## Co2AlSi (Fm-3m)
r2SCAN results
G: 123 GPa
Young modulus: 312 GPa

## Cu3VO4 (I-42m)
DD-RSH-CAM with spin-orbit coupling results
theoretical DD-RSH-CAM minimum direct gap minus fundamental gap: 0.24 eV